orthorhombic MnGe3O8 (Cmmm), temperature: 300 by r²SCAN => share of the heat-carrying phonons' scattering that is by four-phonon collisions at 300 K by the Boltzmann equation in r2SCAN 2.6 %, free path beyond which half of the heat is carried at 300 K by the Boltzmann equation in r2SCAN 73.9 nm
cubic Cs4CdGa12Sb6P4 (I-43m), temperature: 300 by r²SCAN => share of the heat-carrying phonons' scattering that is by four-phonon collisions at 300 K by the Boltzmann equation in r2SCAN 6.6 %, free path beyond which half of the heat is carried at 300 K by the Boltzmann equation in r2SCAN 96.6 nm
delafossite YCuO2 (R-3m), temperature: 300 by r²SCAN => share of the heat-carrying phonons' scattering that is by four-phonon collisions at 300 K by the Boltzmann equation in r2SCAN 16.8 %, free path beyond which half of the heat is carried at 300 K by the Boltzmann equation in r2SCAN 128.9 nm
MnGe2O6 (P42/mnm), temperature: 300 by r²SCAN => share of the heat-carrying phonons' scattering that is by four-phonon collisions at 300 K by the Boltzmann equation in r2SCAN 2.6 %, free path beyond which half of the heat is carried at 300 K by the Boltzmann equation in r2SCAN 88.0 nm
tetragonal CsCuGeSe3 (P4cc), temperature: 300 by r²SCAN => share of the heat-carrying phonons' scattering that is by four-phonon collisions at 300 K by the Boltzmann equation in r2SCAN 17.9 %, free path beyond which half of the heat is carried at 300 K by the Boltzmann equation in r2SCAN 2.9 nm
rhombohedral CrSiS3 (R-3), temperature: 300 by r2SCAN+rVV10 => share of the heat-carrying phonons' scattering that is by four-phonon collisions at 300 K by the Boltzmann equation in r2SCAN 4.4 %, free path beyond which half of the heat is carried at 300 K by the Boltzmann equation in r2SCAN 129.5 nm
monoclinic CrWO4 (C2/m), temperature: 300 by r²SCAN => share of the heat-carrying phonons' scattering that is by four-phonon collisions at 300 K by the Boltzmann equation in r2SCAN 2.7 %, free path beyond which half of the heat is carried at 300 K by the Boltzmann equation in r2SCAN 78.2 nm
rhombohedral MgVS2 (R-3m), temperature: 300 by r2SCAN+rVV10 => share of the heat-carrying phonons' scattering that is by four-phonon collisions at 300 K by the Boltzmann equation in r2SCAN 16.9 %, free path beyond which half of the heat is carried at 300 K by the Boltzmann equation in r2SCAN 20.4 nm
spinel MgCr2O4, temperature: 300 by r²SCAN => share of the heat-carrying phonons' scattering that is by four-phonon collisions at 300 K by the Boltzmann equation in r2SCAN 4.8 %, free path beyond which half of the heat is carried at 300 K by the Boltzmann equation in r2SCAN 222.8 nm
trigonal BS (P-3m1), temperature: 300 by r2SCAN+rVV10 => share of the heat-carrying phonons' scattering that is by four-phonon collisions at 300 K by the Boltzmann equation in r2SCAN 2.1 %, free path beyond which half of the heat is carried at 300 K by the Boltzmann equation in r2SCAN 274.2 nm
MgIn2P12N22 (Pm), temperature: 300 by r²SCAN => share of the heat-carrying phonons' scattering that is by four-phonon collisions at 300 K by the Boltzmann equation in r2SCAN 3.2 %, free path beyond which half of the heat is carried at 300 K by the Boltzmann equation in r2SCAN 264.8 nm
full-Heusler Ru2TiGe, temperature: 300 by r2SCAN+rVV10 => share of the heat-carrying phonons' scattering that is by four-phonon collisions at 300 K by the Boltzmann equation in r2SCAN 8.2 %, free path beyond which half of the heat is carried at 300 K by the Boltzmann equation in r2SCAN 30.2 nm, rise in the lattice thermal conductivity in r2SCAN with dispersion forces at 300 K with one isotope of each element 28.1 %
tetragonal Sc3S4 (I4/mmm), temperature: 300 by r2SCAN+rVV10 => share of the heat-carrying phonons' scattering that is by four-phonon collisions at 300 K by the Boltzmann equation in r2SCAN 8.0 %, free path beyond which half of the heat is carried at 300 K by the Boltzmann equation in r2SCAN 48.3 nm
rhombohedral WMo3S8 (R3m), temperature: 300 by r2SCAN+rVV10 => share of the heat-carrying phonons' scattering that is by four-phonon collisions at 300 K by the Boltzmann equation in r2SCAN 1.5 %, free path beyond which half of the heat is carried at 300 K by the Boltzmann equation in r2SCAN 198.4 nm
GaAl4N5 (R3m), temperature: 300, grain: 20 by r²SCAN => share of the heat-carrying phonons' scattering that is by four-phonon collisions at 300 K by the Boltzmann equation in r2SCAN 1.9 %, free path beyond which half of the heat is carried at 300 K by the Boltzmann equation in r2SCAN 138.2 nm
tetragonal Mg4VS5 (I4/m), temperature: 300, grain: 20 by r2SCAN+rVV10 => share of the heat-carrying phonons' scattering that is by four-phonon collisions at 300 K by the Boltzmann equation in r2SCAN 12.0 %, free path beyond which half of the heat is carried at 300 K by the Boltzmann equation in r2SCAN 54.9 nm
cubic La3Ga3Cr2O12 (Ia-3d), temperature: 300 by r²SCAN => share of the heat-carrying phonons' scattering that is by four-phonon collisions at 300 K by the Boltzmann equation in r2SCAN 2.8 %
orthorhombic KTl3Mn2Sn2Te8 (P222), temperature: 300 by r2SCAN+rVV10 => share of the heat-carrying phonons' scattering that is by four-phonon collisions at 300 K by the Boltzmann equation in r2SCAN 29.1 %, free path beyond which half of the heat is carried at 300 K by the Boltzmann equation in r2SCAN 7.2 nm
orthorhombic CuSi2O5 (Pnnm), temperature: 300 by r²SCAN => share of the heat-carrying phonons' scattering that is by four-phonon collisions at 300 K by the Boltzmann equation in r2SCAN 21.2 %, free path beyond which half of the heat is carried at 300 K by the Boltzmann equation in r2SCAN 9.1 nm
orthorhombic PbMnVO5 (Pbam), temperature: 300 by r²SCAN => share of the heat-carrying phonons' scattering that is by four-phonon collisions at 300 K by the Boltzmann equation in r2SCAN 10.7 %, free path beyond which half of the heat is carried at 300 K by the Boltzmann equation in r2SCAN 12.2 nm
InC3Te (P-6m2), temperature: 300 by r2SCAN+rVV10 => share of the heat-carrying phonons' scattering that is by four-phonon collisions at 300 K by the Boltzmann equation in r2SCAN 5.0 %, free path beyond which half of the heat is carried at 300 K by the Boltzmann equation in r2SCAN 158.3 nm
tetragonal CsMnBi (P4/nmm), temperature: 300 by r2SCAN+rVV10 => share of the heat-carrying phonons' scattering that is by four-phonon collisions at 300 K by the Boltzmann equation in r2SCAN 16.3 %, free path beyond which half of the heat is carried at 300 K by the Boltzmann equation in r2SCAN 22.4 nm
orthorhombic AgAl(AsO4)F (Pnna), temperature: 300 by r2SCAN+rVV10 => share of the heat-carrying phonons' scattering that is by four-phonon collisions at 300 K by the Boltzmann equation in r2SCAN 16.4 %, free path beyond which half of the heat is carried at 300 K by the Boltzmann equation in r2SCAN 1.4 nm
cubic Mg3VS4 (Pm-3m), temperature: 300 by r2SCAN+rVV10 => share of the heat-carrying phonons' scattering that is by four-phonon collisions at 300 K by the Boltzmann equation in r2SCAN 13.0 %, free path beyond which half of the heat is carried at 300 K by the Boltzmann equation in r2SCAN 75.2 nm
tetragonal YCoC (P42/mmc), temperature: 300 by r²SCAN => share of the heat-carrying phonons' scattering that is by four-phonon collisions at 300 K by the Boltzmann equation in r2SCAN 10.0 %, free path beyond which half of the heat is carried at 300 K by the Boltzmann equation in r2SCAN 51.6 nm
orthorhombic Rb2Tl2HgMn5Te8 (P21212), temperature: 300 by r2SCAN+rVV10 => share of the heat-carrying phonons' scattering that is by four-phonon collisions at 300 K by the Boltzmann equation in r2SCAN 29.5 %, free path beyond which half of the heat is carried at 300 K by the Boltzmann equation in r2SCAN 4.1 nm
orthorhombic BiMnPtO5 (Pbam), temperature: 300 by r²SCAN => share of the heat-carrying phonons' scattering that is by four-phonon collisions at 300 K by the Boltzmann equation in r2SCAN 12.0 %, free path beyond which half of the heat is carried at 300 K by the Boltzmann equation in r2SCAN 25.0 nm
monoclinic Cd3Zn5Br16 (C2), temperature: 300 by r2SCAN+rVV10 => share of the heat-carrying phonons' scattering that is by four-phonon collisions at 300 K by the Boltzmann equation in r2SCAN 15.5 %, free path beyond which half of the heat is carried at 300 K by the Boltzmann equation in r2SCAN 12.6 nm
Sc3Al5O12 (Ia-3d) by r²SCAN => share of the heat-carrying phonons' scattering that is by four-phonon collisions at 300 K by the Boltzmann equation in r2SCAN 5.0 %
monoclinic Sr3Eu3Mg2Si4O16 (P2/c), temperature: 300 by r²SCAN => share of the heat-carrying phonons' scattering that is by four-phonon collisions at 300 K by the Boltzmann equation in r2SCAN 17.8 %, free path beyond which half of the heat is carried at 300 K by the Boltzmann equation in r2SCAN 2.2 nm
rhombohedral ScCr(BO3)2 (R-3), temperature: 300 by r²SCAN => share of the heat-carrying phonons' scattering that is by four-phonon collisions at 300 K by the Boltzmann equation in r2SCAN 3.2 %, free path beyond which half of the heat is carried at 300 K by the Boltzmann equation in r2SCAN 52.3 nm, ratio of the lattice thermal conductivity to the linear expansion at 300 K in r2SCAN 5.14 MW/m
cubic BeAlB (F-43m), temperature: 300, grain: 1 by r²SCAN => share of the heat-carrying phonons' scattering that is by four-phonon collisions at 300 K by the Boltzmann equation in r2SCAN 5.3 %, free path beyond which half of the heat is carried at 300 K by the Boltzmann equation in r2SCAN 77.5 nm